First-principles data

Q: What does r2SCAN + spin-orbit coupling give for orthorhombic CaRh2O4 in Pnma (remark: The undoped crystal's own electrons and holes change the coefficient by 10 μV/K or more up to 10¹⁹ per cm³ at 900 K, and the second set's often at heavier doping and lower temperature too. Those values, of which some even have their sign reversed, hang on the gap, and on giving electrons and holes the same relaxation time. r2SCAN usually makes a gap too narrow. HSE06 gives these bands a gap of 2.76 eV; The holes are so heavy that they may hop rather than move in bands, which the calculation assumes)?
A: The undoped electrical conductivity over relaxation time along the a axis at 900 K is 0.0058 ×10¹⁸ per Ω m s, the undoped electrical conductivity over relaxation time along the b axis at 900 K is 0.0066 ×10¹⁸ per Ω m s and the intrinsic electrical conductivity in the c direction divided by the relaxation time at 900 K is 0.0055 ×10¹⁸ per Ω m s.